DFT results

A sheet of WSeTe (space group P63mc) (2 layers) was studied in PBE (remark: doubtful), where its electron affinity equals 4.43 eV.

Within PBE, a (112̄0) slab of ordered Cd₀.₅Zn₀.₅S (space group R3m) (5.9 Å film) is found to have an electron affinity of 3.89 eV.

Within PBE, a (112̄0) slab of ScAlO₃ (space group R3c) (5.1 Å film) is found to have an electron affinity of 2.60 eV.

Within HSE06@PBE, a nanosheet of MoSSe (space group Cm) (1 layer) (remark: doubtful) is found to have an electron affinity of 3.47 eV.

Within HSE06@PBE, a (110) slab of NaCl (8.0 Å film) is found to have an electron affinity of 1.80 eV. When NaCl (Fm-3m) is measured, the electron affinity is 0.5 eV (single crystal, from Ag vacuum threshold minus Ag contact barrier, internal photoemission threshold).

Within PBE, a (010) slab of ordered Mg₀.₂₅Zn₀.₇₅O (space group Amm2) (11.9 Å film) is found to have an electron affinity of 5.80 eV.

Within rev-vdW-DF2, the (11-20) surface of InBP2 (space group R3m) (3.7 Å film) is found to have an electron affinity of 4.35 eV.

The (110) surface of HfSnS4 (space group I41/a) (8.8 Å film) was studied in PBE, where its electron affinity equals 5.00 eV.

A (110) film of YScInN3 (about 10 Å thick) was studied in LAK, where its electron affinity equals 2.75 eV.

A nanosheet of ordered W₀.₅Mo₀.₅O₃ (space group Pmn2₁) (2 layers) was studied in r2SCAN+rVV10, where its electron affinity equals 7.46 eV.

A (101̄0) slab of wurtzite MgTe (space group P6₃mc) (7.9 Å film) was studied in PBEsol, where its electron affinity equals 3.42 eV.

The (110) surface of stishovite (SiO2) (space group P42/mnm) (15.0 Å film) was studied in r²SCAN, where its electron affinity equals 3.76 eV. When SiO2 (amorphous) is measured, the electron affinity is 0.9 eV (298 K).

Within PBE, the (110) surface of zinc-blende GaN (space group F-43m) (8.0 Å film) is found to have an electron affinity of 4.32 eV. In the lab, GaN (wurtzite, P63mc) shows an electron affinity of 4.2 eV.

Within PBE, a (110) slab of ZrSSe (space group Imma) (8.0 Å film) is found to have an electron affinity of 5.14 eV.

The (010) surface of ScIn2AlN4 (space group Cm) (5.1 Å film) was studied in PBEsol, where its electron affinity equals 3.91 eV.

A (110) thin film of HgTe (about 12 Å thick, with Se for the outermost Te) was studied in revTPSS, where its electron affinity equals 4.75 eV.

Within PBEsol, a (100) slab of arsenopyrite (FeAsS) (10.4 Å film) (remark: doubtful) is found to have an electron affinity of 4.66 eV.

Within LDA, the (110) surface of cubic BAs (space group F-43m) (15.3 Å film) is found to have an electron affinity of 4.89 eV.

Within r²SCAN, a (110) slab of GaAs (14.2 Å film) is found to have an electron affinity of 4.07 eV. In experiments on it, the electron affinity is 4.07 eV (single crystal, (110) face, photoelectric threshold minus gap).

The (010) surface of GaAlP2 (space group Pmc21) (13.4 Å film) was studied in HSE06@PBE, where its electron affinity equals 3.82 eV.

A (0001) slab of beta-Ge₃N₄ (4.6 Å film) was studied in PBEsol, where its electron affinity equals 5.67 eV.

A sheet of HfTiS4 (space group P2/m) (2 layers) was studied in LDA, where its electron affinity equals 5.97 eV.

A (010) slab of ordered Ga₀.₈Al₀.₂As (space group Cm) (8.0 Å film) was studied in r²SCAN, where its electron affinity equals 4.02 eV.

A (100) slab of ordered Hf₀.₅Ti₀.₅O₂ (space group I4̄m2) (3.9 Å film) was studied in PBEsol, where its electron affinity equals 3.56 eV.

Within PBEsol, a (112̄0) slab of ordered Ga₀.₅Al₀.₅N (space group P3m1) (9.5 Å film) is found to have an electron affinity of 3.63 eV.

A (110) slab of B1 ZnO (12.1 Å film) was studied in PBEsol, where its electron affinity equals 5.18 eV. When ZnO (wurtzite, P63mc) is measured, the electron affinity is 4.35 eV.

A (010) slab of Si₃GeSn₂ (space group Imm2) (8.3 Å film, hydrogen-capped) was studied in PW91, where its electron affinity equals 3.59 eV.

Within PBEsol, a (010) slab of LaYO₃ (space group P2₁/m) (7.5 Å film) is found to have an electron affinity of 1.33 eV.

Within PBEsol+D3(BJ), a (112̄0) slab of ordered InP₀.₆As₀.₄ (space group R3m) (8.4 Å film) is found to have an electron affinity of 3.84 eV.

Within PBEsol, a (100) slab of TiSnO₄ (space group Pmn2₁) (6.2 Å film) is found to have an electron affinity of 5.10 eV.

Within LDA, a nanosheet of SnSb₂Te₄ (space group R3̄m) (1 layer) is found to have an electron affinity of 4.64 eV.

A nanosheet of NbS₂Br₂ (space group P1̄) (1 layer) was studied in HSE06@PBE, where its electron affinity equals 3.40 eV.